Computed values

Formula & Symmetry & Theory & Result \\
\hline
Sc6Si2TeSe3 & C2/m & DFT-r2SCAN & average Bader charge of Sc 1.60 e; average Bader charge of Si -1.97 e; average Bader charge of Te -1.33 e; average Bader charge of Se -1.45 e \\
AgTeO4 & P-1 & DFT-r2SCAN & average Bader charge of Ag 1.08 e; average Bader charge of Te 3.44 e; average Bader charge of O -1.13 e \\
KBa2PaO5 & Immm & DFT-r2SCAN & average Bader charge of K 0.87 e; average Bader charge of Ba 1.53 e; average Bader charge of Pa 2.87 e; average Bader charge of O -1.36 e \\
Cu$_{2}$LaAs$_{2}$O$_{4}$Se$_{2}$ & C2/m, No. 12 & DFT-r2SCAN & average Bader charge of La 2.26 e; average Bader charge of Cu 0.47 e; average Bader charge of As 1.57 e; average Bader charge of O -1.27 e; average Bader charge of Se -0.63 e \\
AuRhMg$_{2}$ & P4/mmm, No. 123 & DFT-r2SCAN & average Bader charge of Mg 1.60 e; average Bader charge of Rh -1.71 e; average Bader charge of Au -1.49 e \\
Zr$_{3}$ScC$_{2}$ & P-3m1, No. 164 & DFT-r2SCAN & average Bader charge of Sc 1.50 e; average Bader charge of Zr 1.00 e; average Bader charge of C -2.26 e \\
C$_{12}$H$_{12}$F$_{3}$NO$_{3}$S & P1, No. 1 & r²SCAN+rVV10 & average Bader charge of C 0.28 e; average Bader charge of H 0.07 e; average Bader charge of O -1.32 e; average Bader charge of N -1.37 e; average Bader charge of S 3.12 e; average Bader charge of F -0.68 e \\
In$_{4}$La$_{3}$Sr & P4/mmm, No. 123 & DFT-r2SCAN & average Bader charge of Sr 1.26 e; average Bader charge of La 1.21 e; average Bader charge of In -1.22 e \\
Ba2HfTe2S2 & I4/mmm & r²SCAN+rVV10 & average Bader charge of Ba 1.46 e; average Bader charge of Hf 2.11 e; average Bader charge of Te -1.22 e; average Bader charge of S -1.30 e \\
AlCu$_{2}$RuSc$_{4}$ & R-3m, No. 166 & DFT-r2SCAN & average Bader charge of Sc 1.45 e; average Bader charge of Ru -2.20 e; average Bader charge of Cu -1.22 e; average Bader charge of Al -1.17 e \\
RuTa$_{14}$Ti & Cmmm, No. 65 & DFT-r2SCAN & average Bader charge of Ti 1.02 e; average Bader charge of Ta 0.04 e; average Bader charge of Ru -1.58 e \\
NpInK$_{2}$O$_{6}$ & Fm-3m, No. 225 & DFT-r2SCAN & average Bader charge of K 0.86 e; average Bader charge of In 2.02 e; average Bader charge of Np 2.92 e; average Bader charge of O -1.11 e \\